At the DFT-r2SCAN level, Cu4TeSeS2 (I-4, No. 82) shows a lightness (L*) of 86, a CIELAB red-green coordinate a* of -3, a b* value of 65 and a chroma C* of 66.

According to DFT-r2SCAN, Rh3Te2 (P21/m, No. 11) has a lightness (L*) of 80, a CIELAB red-green coordinate a* of 1, a b* value of 3 and a chroma C* of 3.

According to DFT-r2SCAN, AgCu2Pd5La2 (P4/mbm, No. 127) has a lightness (L*) of 79, a CIELAB red-green coordinate a* of -1, a b* value of 6 and a chroma C* of 6.

According to DFT-r2SCAN, GaPtMg2 (P63/mmc, No. 194) has a lightness (L*) of 78, a CIELAB red-green coordinate a* of -3, a b* value of 2 and a chroma C* of 4.

According to DFT-r2SCAN, IrMoTa2 (Fm-3m, No. 225) has a lightness (L*) of 82, a CIELAB red-green coordinate a* of -4, a b* value of 0.00 and a chroma C* of 4.

At the r2SCAN+rVV10 level, Ti2SbSe6 (C2/m, No. 12) shows a lightness (L*) of 61, a CIELAB red-green coordinate a* of 6, a b* value of -1 and a chroma C* of 6.

At the DFT-r2SCAN level, Ru6Hf5Sb (Immm, No. 71) shows a lightness (L*) of 75, a CIELAB red-green coordinate a* of 0.00, a b* value of 1 and a chroma C* of 1.

According to DFT-r2SCAN, SrMg2Pt3 (P6/mmm) has a lightness (L*) of 80, a CIELAB red-green coordinate a* of 10, a b* value of 6 and a chroma C* of 12.

According to DFT-r2SCAN, RhHfY (Imma, No. 74) has a lightness (L*) of 77, a CIELAB red-green coordinate a* of 1, a b* value of 2 and a chroma C* of 3.

At the DFT-r2SCAN level, In7Ir5 (I4mm, No. 107) shows a lightness (L*) of 77, a CIELAB red-green coordinate a* of 1, a b* value of 5 and a chroma C* of 5.

At the DFT-r2SCAN level, Ag9Pd2La3 (Immm, No. 71) shows a lightness (L*) of 76, a CIELAB red-green coordinate a* of 4, a b* value of 4 and a chroma C* of 6.

At the DFT-r2SCAN level, MgSi (P21/m) shows a lightness (L*) of 77, a CIELAB red-green coordinate a* of -1, a b* value of -5 and a chroma C* of 5.

At the DFT-r2SCAN level, Ga2InZnBa (Imm2, No. 44) shows a lightness (L*) of 80, a CIELAB red-green coordinate a* of 4, a b* value of -3 and a chroma C* of 5.

At the DFT-r2SCAN level, ZnAu2La2 (P4/mbm, No. 127) shows a lightness (L*) of 77, a CIELAB red-green coordinate a* of 4, a b* value of 14 and a chroma C* of 15.

At the DFT-r2SCAN level, NiHf2N2 (I4/mmm) shows a lightness (L*) of 64, a CIELAB red-green coordinate a* of 3, a b* value of 5 and a chroma C* of 6.

At the DFT-r2SCAN level, InCu3Sc4 (R-3m, No. 166) shows a lightness (L*) of 69, a CIELAB red-green coordinate a* of 3, a b* value of -2 and a chroma C* of 4.

According to r2SCAN+rVV10, Au2BaAsSe4 (I222, No. 23) has a lightness (L*) of 63, a CIELAB red-green coordinate a* of -1, a b* value of 6 and a chroma C* of 6.

According to DFT-r2SCAN, Zn8Au3Pt (Fmmm, No. 69) has a lightness (L*) of 90, a CIELAB red-green coordinate a* of -1, a b* value of 4 and a chroma C* of 4.

According to DFT-r2SCAN, Y3Cu8Al3 (Immm) has a lightness (L*) of 82, a CIELAB red-green coordinate a* of 4, a b* value of 8 and a chroma C* of 9.

According to DFT-r2SCAN, In3Au6Ca2 (Cmmm, No. 65) has a lightness (L*) of 89, a CIELAB red-green coordinate a* of -1, a b* value of 4 and a chroma C* of 4.

According to DFT-r2SCAN, GaAu2Sr2 (C2/c, No. 15) has a lightness (L*) of 84, a CIELAB red-green coordinate a* of 0.00, a b* value of 5 and a chroma C* of 5.

At the DFT-r2SCAN level, Ga2CuMgSr (Imm2, No. 44) shows a lightness (L*) of 81, a CIELAB red-green coordinate a* of -4, a b* value of 2 and a chroma C* of 4.

At the DFT-r2SCAN level, Al4Rh2La3 (C2/m, No. 12) shows a lightness (L*) of 78, a CIELAB red-green coordinate a* of 1, a b* value of 4 and a chroma C* of 4.

At the DFT-r2SCAN level, GaPdSc2 (P4/mmm, No. 123) shows a lightness (L*) of 72, a CIELAB red-green coordinate a* of 0.00, a b* value of 6 and a chroma C* of 6.

At the DFT-r2SCAN level, Al2Zn3 (R-3m, No. 166) shows a lightness (L*) of 91, a CIELAB red-green coordinate a* of 2, a b* value of -4 and a chroma C* of 4.

According to r2SCAN+rVV10, Ba3Nb2O7 (Cmmm) has a lightness (L*) of 34, a CIELAB red-green coordinate a* of 43, a b* value of 6 and a chroma C* of 43.

According to r2SCAN+rVV10, CsRb2HfBr8 (P2/m) has a lightness (L*) of 33, a CIELAB red-green coordinate a* of 3, a b* value of -6 and a chroma C* of 6.

At the DFT-r2SCAN level, AlInCu2Rh2Zr2 (P-4m2, No. 115) shows a lightness (L*) of 73, a CIELAB red-green coordinate a* of -7, a b* value of -6 and a chroma C* of 9.

At the DFT-r2SCAN level, In4Ni4La3 (Immm, No. 71) shows a lightness (L*) of 81, a CIELAB red-green coordinate a* of -3, a b* value of 2 and a chroma C* of 4.

According to DFT-r2SCAN, Sc4Cu3Ag (Pmmm) has a lightness (L*) of 67, a CIELAB red-green coordinate a* of 9, a b* value of 8 and a chroma C* of 12.

According to DFT-r2SCAN, ScYCTe (P63mc, No. 186) has a lightness (L*) of 68, a CIELAB red-green coordinate a* of -3, a b* value of 11 and a chroma C* of 12.

According to DFT-r2SCAN, MoNbTi2 (Cmcm, No. 63) has a lightness (L*) of 79, a CIELAB red-green coordinate a* of 3, a b* value of 4 and a chroma C* of 5.